Simulation summary

[r2SCAN+rVV10//rev-vdW-DF2] the reaction Hf(CH3O)(MeCp)2(NH)* + H* → Hf(MeCp)2(NH)* + CH3OH* on Hf/N-terminated HfN(100) (remark: the same calculation in rev-vdW-DF2 missed its lab check; a much lower path may exist; only an estimate, as no saddle converged): activation energy relative to the separately adsorbed reactants = 3.24 eV
[RPBE on PBEsol geometries] cubic tungsten (space group Im-3m), W interstitial at a ⟨100⟩ edge dislocation, Burgers vector ⟨100⟩, line along ⟨011⟩, glide plane (011), one defect per 8.9 Å of line (remark: the same calculation in r2SCAN missed its lab check; may not be converged with the cell's size): dislocation binding energy E_b (E_b > 0 means attraction) = 10.79 eV
[r2SCAN ΔSCF] monoclinic-phase HfO2(010) capacitor with Mo(110) electrodes and 5.6 excess O atoms per nm², O atom (bonded to 3 Hf at 2.07 to 2.13 Å; 2.3 Å from the defect's centre; 3.7 Å into the monoclinic HfO2(010) from the electrode's outer plane) at an O vacancy (1.7 Å into the monoclinic HfO2(010) from the electrode's outer plane) in a stack (remark: atoms' shifts narrowly missed their lab check; one small model of the interface; the shift's zero is unsure by a few tenths of an eV): O 1s XPS chemical shift relative to the average binding energy 3–5.5 Å from the metal electrode in defect-free monoclinic HfO2(010) = -0.14 eV
[ωB97X-D3(BJ)] gaseous Ti(N(CH3)2)2(CH3)Cp: dipole moment = 1.23 D
[RPBE//rev-vdW-DF2] reaction Ni(dmap)2* → Ni(dmap)* + dmap* on Ni/Si-terminated NiSi(111) precovered with 2.6 N(CH3)2 per nm², 1.54 nm² cell, dmap: 1-dimethylamino-2-propoxide (remark: the layer rearranges into a higher form than its reference, and a lower one may exist; the clean surface was searched harder than the layer): change in transition-state energy from the clean surface, with both energies relative to the gas = 3.14 eV
[r2SCAN] amorphous In-Zn oxide (In:Zn = 1:5), Zn atom (bonded to 4 O; 3.73 Å from the defect) at an O vacancy (charge 0; the missing O was bonded to 1 In and 3 Zn; nearest metals Zn at 1.5 Å, Zn at 2.0 Å, Zn at 2.4 Å, In at 2.5 Å and Zn at 3.1 Å) (remark: not checked against measurements; a learned potential made the glass; with the core hole its sign may differ): Zn 1s binding energy shift in the initial-state approximation, relative to the Zn mean in the pristine film = -0.07 eV, initial-state ΔBE(Zn 1s) vs. the same atom without the defect = 0.09 eV
[r2SCAN] amorphous ternary oxide containing indium and zinc in a mole ratio of 2 to 1, O atom (bonded to 3 In and 1 Zn; 3.75 Å from the defect) at an O vacancy with one H 2.8 Å away (charge -1; as H on metal; the missing O was bonded to 3 In; the metals nearest to the vacant site are In at 1.4 Å, Zn at 2.0 Å, Zn at 2.4 Å, In at 2.5 Å and Zn at 3.2 Å) (remark: such values missed their lab check; a learned potential made the glass; the structure isn't a minimum in HSE06; it may ionize in a larger cell; metals trap two of the electrons, and in HSE06 such forms are almost never as stable as charge +1): ¹⁷O C_Q = -2.78 MHz, quadrupole asymmetry parameter η = 0.23
[r2SCAN+rVV10] hexagonal molybdenum disulfide (space group P63/mmc), 2H polytype, in tension along [2-1-10], other stresses relaxed (remark: the structure may change to another form before the highest stress): gap between the layers (at 20% tensile strain) = 2.914 Å, gap between the layers (at 22.5% tensile strain) = 2.903 Å, gap between the layers (at 25% tensile strain) = 2.907 Å
[LAK on r2SCAN geometries] amorphous ternary oxide containing gallium and zinc in a mole ratio of 1 to 5, Zn atom (bonded to 4 O; 3.76 Å from the defect) at interstitial H (charge -1; as H on metal; nearest metals Zn at 1.6 Å, Zn at 1.7 Å, Zn at 2.8 Å, Zn at 3.1 Å and Zn at 3.2 Å) (remark: such values missed their lab check; a learned potential made the glass; usually not the lowest form at this charge; includes a lasting rearrangement of the glass): C_Q(⁶⁷Zn) = 46.3 MHz
[DD-r2SCAN + one-dimensional multiphonon theory with HSE06 coupling] anatase titanium dioxide, Sn_Ti center, net spin 1 μB at charge +1 and 0 μB at charge 0 (remark: the host also self-traps holes; from an extrapolated curve; such values missed their lab check badly, and real capture can be far faster): direct nonradiative multiphonon hole capture cross section at T = 300 K, initial charge state 0 = 7.2e-15 cm²
[rev-vdW-DF2] atomic F on the Pd(111) surface, the most weakly bound atom of an adsorbed layer of 5.0 F atoms/nm² (3 per cell), with the others left on the surface, most stable site: smallest of the three fluorine vibration frequencies in the rigid-lattice approximation = 57 cm⁻¹, ν_mid(F) (middle of 3 modes, fixed host) = 107 cm⁻¹, highest of the three vibrational frequencies of F (host atoms fixed) = 305 cm⁻¹
[r2SCAN+rVV10] wurtzite GaN alloyed with Be and Si at 4.17% and 4.17% of the cation sites, respectively, stress-free, one quasi-random Ga44Be2Si2N48 cell: ECN of N = 3.9, mean bond length at N sites = 1.923 angstrom
[r2SCAN] amorphous mixed oxide of indium, gallium and zinc in the atomic proportions 1:2:1, O atom (bonded to 2 Ga and 1 Zn; 2.55 Å from the defect) at an O vacancy holding two H (charge 0; as two H on metals; the missing O was bonded to 2 Ga and 1 Zn; nearest metals Zn at 1.7 Å, Ga at 1.9 Å, Ga at 2.1 Å, Ga at 3.1 Å and Zn at 3.3 Å) (remark: not checked against measurements; a learned potential made the glass; with the core hole its sign may differ): O 1s binding energy shift in the initial-state approximation, relative to the O mean in the pristine film = 0.15 eV, initial-state ΔBE(O 1s) vs. the same atom without the defect = 0.27 eV
[DD-PBE0 on HSE06 geometries] diamond cubic Si (space group Fd-3m), Au on Si's site next to interstitial Cr, charge -1, spin 2, about Cs symmetry, nucleus: Si with 4 Si at 2.36 Å, 6.08 Å from the atom with the most spin, mean of 2 alike (remark: sensitive to the k-mesh; the isotropic part lacks core polarization): isotropic ²⁹Si hyperfine parameter A_iso = 3.99 MHz, ²⁹Si anisotropic hyperfine parameter b (with A∥ = a + 2b) = 0.61 MHz
[r2SCAN] cubic tungsten mononitride (space group Pm-3m), V_N–Br complex, Br next to 4 W and 8 N: energy quantum of the softest of the three localised bromine vibrations with the host held fixed = 10 meV, Br LVM energy (middle of 3 modes, fixed host) = 42 meV, highest vibrational mode energy ħω of Br (host atoms fixed) = 42 meV
[r2SCAN-D4/SMD//B3LYP-D4] aqueous cleavage of the Si-O bond of Si(CH2Cl)(CH3)2-OSiH3 (a cluster model of a silylated oxide or low-k film) by water, 3 further explicit waters, in pure water, associative path (remark: this method missed its lab check): Gibbs energy change ΔG for forming the prereaction complex from the separated reactants at 25 °C = 20.2 kJ mol⁻¹, G_rel of the 1st TS (forming Si–O bond, 25 °C, zero at separated reactants) = 122.8 kJ mol⁻¹, free energy of intermediate 1 (adduct) at 25 °C with respect to the separated reactants = 116.4 kJ mol⁻¹, free energy of intermediate 2 (an adduct) with respect to the isolated reactants at 25 °C = 118.2 kJ mol⁻¹, Gibbs free energy of the third transition state (Si–O cleavage with 2 H transfers) relative to the separated reactants at 25 °C = 115.9 kJ mol⁻¹, Gibbs free energy of the product complex relative to the separated reactants at 25 °C = 26.6 kJ mol⁻¹